DFT results

compound & space group & system & method & result & measured \\
\hline
SrPdH₄ & Immm, No. 71 & +3% shear, axes [001] and [100] & HSEsol & calculated smallest direct gap 3.169 eV; strain-induced change in total energy 0.374 meV per atom; shearing stress 0.336 GPa & - \\
Y₂InAlS₆ & R3, No. 146 & - & DFT-LDA & calculated smallest direct gap 2.136 eV & - \\
HfZrS2Te2 & Cm & +2% biaxial strain in the (100) plane, other dimensions held & HISS & calculated smallest direct gap 1.227 eV & - \\
ZrRuTe & F4̄3m, No. 216 & uniaxial strain ∥ [111]: +0.8% & DSH & calculated smallest direct gap 1.476 eV & - \\
In₂Ga₂AsP₃ & R3m, No. 160 & under an applied pressure of 2 GPa & r2SCAN0 & calculated smallest direct gap 1.688 eV & - \\
O3-sodium cobalt oxide & R3̄m, No. 166 & - & HSE06 hybrid DFT & calculated smallest direct gap 4.254 eV & - \\
CaAl2Si2-type BaMg₂As₂ & P3̄m1, No. 164 & - & HSE06 hybrid DFT & calculated smallest direct gap 2.176 eV & - \\
titanium(IV) oxide & Pna2₁, No. 33 & - & HSE06 hybrid DFT & calculated smallest direct gap 4.965 eV & TiO2 (anatase, I41/amd): smallest direct gap = 3.5 eV \\
BiAsOS₂ & Ima2, No. 46 & - & GGA-PBEsol & calculated smallest direct gap 0.935 eV & - \\
Cd₂Hg₂ZnS₅ & R3m, No. 160 & ε_biax = +1.5% in the (0001) plane & DD-RSH-CAM & calculated smallest direct gap 1.436 eV & - \\
niobium iron antimonide & F4̄3m, No. 216 & -3% (001) biaxial strain, out-of-plane dimension fixed & HSE06 hybrid DFT & calculated smallest direct gap 2.144 eV & - \\
Ca₄AsP₁₁ & P1, No. 1 & ε_biax = -2% in the (100) plane & GW (G0W0 from PBE) & calculated smallest direct gap 1.954 eV & - \\
PtSe2Br6 & P-1 & - & HSE06+D3(BJ) & calculated smallest direct gap 2.523 eV & - \\
Mg₂Zn₃Se₅ & I4̄m2, No. 119 & - & HSE06 hybrid DFT & calculated smallest direct gap 2.797 eV & - \\
In3P2As & P3m1 & - & B3PW91 & calculated smallest direct gap 1.184 eV & - \\
CaYAsS & R3m, No. 160 & - & LDA+SOC & calculated smallest direct gap 0.983 eV & - \\